Simulation summary

When the reaction SiH2Cl2(g) → SiHCl2* + H* (dissociative adsorption; SiHCl2 goes to the Sn atom and H to the Ge atom) at the two atoms of one dimer (bare Ge and bare Sn) on Ge(001)-(2×1) with all other surface sites capped by H (2.56 nm² surface cell) is calculated with rev-vdW-DF2//r²SCAN+rVV10 (remark: r2SCAN+rVV10 missed its lab check on barriers; one fragment hasn't reached its own site; the saddle may be that of another motion), the E_act, greatest rise from an energy minimum to a first-order saddle point is 0.59 eV, the E_TS relative to separated reactants is 0.18 eV and the max(E_j − E_i) over all states i and later states j of the reaction path is 0.59 eV.
We ran r²SCAN on HSE06 geometries on Os at a substitutional site (Os(C)) in C in Fd-3m (spin-1/2 center with net charge +1 and nearly D_2d geometry) (remark: another electronic state than HSE06's) and found that its total spin-up minus spin-down population of the C atoms is 0.31 electrons and its total spin-up minus spin-down population of the Os atoms is 0.69 electrons.